Simulation summary

| Compound | Symmetry | Case | Functional | Remark | Result | measured |
|---|---|---|---|---|---|---|
| HfSn2SSe5 | Cm | sheet, 2 layers | LDA | doubtful | CBM depth below vacuum 5.75 eV | - |
| NiCo₂Si₆ | I4/mmm | - | PBEsol | - | lattice parameter along the a axis 3.766 angstrom; c-axis length 15.98 angstrom; ρ 5.058 g/cc; mean nearest-neighbour distance 2.293 angstrom; min. internuclear distance 2.281 angstrom | - |
| ordered In₀.₅Ga₀.₅Sb | P3m1 | (11-20) face, 8.9 Å film | PET-MAD-S 1.6 (machine-learned potential) | - | E_surf 0.43 J m⁻² | - |
| ordered SnS₁.₅Se₀.₅ | Pmn2₁ | two-dimensional (2D) nanosheet, 2 layers | r2SCAN+D3(BJ) | doubtful | IP 6.45 eV | - |
| SbBN2 | R3m | (11-20) surface, 7.2 Å film | PBEsol | doubtful: the cells may differ in a second way, such as a distortion that only some of them made, so their differences needn't come from the stated change | E_surf -1.57 J m⁻² | - |
| ThGeSe | I4/mmm | Ga substituting for Ge, 1 in 10 | r2SCAN | doubtful | density of states N(E) averaged over approximately E_F ± 0.4 eV 0.247 states/eV per atom | - |
| MoZrN₂ | P-6m2 | neutral H interstitial, 32-atom cell, from the pure elements | PBEsol | - | formation energy 0.45 eV | - |
| SnNbS₄ | P2/m | neutral Sn monovacancy, 24-atom cell | PBE+D3(BJ) | - | density of states N(E) averaged over approximately E_F ± 0.4 eV 0.169 states/eV per atom | - |
| BiLiCl₄ | C2/m | - | PET-OMat-S (machine-learned potential) | doubtful: it includes the strain energy of another functional's geometry | heat of formation -1.41 eV per atom | - |
| HfSi₂N₄ | Pm | - | PBE | doubtful: it includes the strain energy of another functional's geometry | heat of formation -1.17 eV per atom | - |
| YTlS₂ | R-3m | (11-20) face, 5.9 Å film | PBEsol | - | CBM depth below vacuum 3.38 eV | - |
| 1T-TaSe₂ | - | under -3% of biaxial strain in the (0001) plane | PBE | - | density of states N(E) averaged over approximately E_F ± 0.4 eV 0.440 states/eV per atom | - |
| Al₂GaAs₃ | Imm2 | (100) face, 6.1 Å film | PBE | - | CBM depth below vacuum 4.90 eV | - |
| B2 AlIr | - | neutral N interstitial, 32-atom cell, Ir-rich | PET-OMat-S (machine-learned potential) | - | formation energy 3.28 eV | - |
| B20 BeAu | - | In substitutional on Au, 1 in 16 | PBE | - | density of states N(E) averaged over approximately E_F ± 0.4 eV 0.151 states/eV per atom | - |
| AlGa₃In₂N₆ | P3m1 | Ge substitutional on N (site 5 of 6), 4.17% Ge | PBEsol | doubtful | net magnetic moment of the simulation cell (spin only) 0.123 μ_B; maximum local spin moment 0.019 μ_B | - |
| Sr2TiNbO6 | P4/mmm | neutral O vacancy (next to 1 Nb and 1 Ti), 30-atom cell, from the pure elements | MACE-MPA-0 (machine-learned potential) | - | formation energy 5.92 eV | - |
| ordered In₀.₂₅Al₀.₇₅As | Cm | (010) face, 6.1 Å film | r2SCAN | - | IP 5.60 eV | - |
| Co₄Mo₅TiSi₆ | Amm2 | - | PBEsol | doubtful: it includes the strain energy of another functional's geometry | heat of formation -0.53 eV per atom | - |
| ordered HfGe₀.₅Si₀.₅O₄ | I-4 | - | PBE | - | ρ 7.932 g/cc; mean nearest-neighbour distance 1.798 angstrom; lattice parameter along the a axis 4.819 angstrom; Hf–neighbour distance averaged over the 8 closest atoms 2.204 angstrom | - |
| SnTiSrBaO₆ | I-4 | (100) face, 11.3 Å film | PBEsol | - | E_surf 1.13 J m⁻² | - |
| ordered Si₀.₅Ge₀.₂₅Sn₀.₂₅ | R3m | (11-20) face, 8.2 Å film, hydrogen-capped | PBE | - | CBM depth below vacuum 3.31 eV | - |
| ferroelectric LiNbO3 | R3c | (11-20) surface, 10.3 Å film | PBE | doubtful: it includes the strain energy of another functional's geometry | E_surf 0.91 J m⁻² | - |
| EuTe | Fm-3m | - | revPBE | - | computed electronic band gap 0.00 eV | band gap 2.0 eV |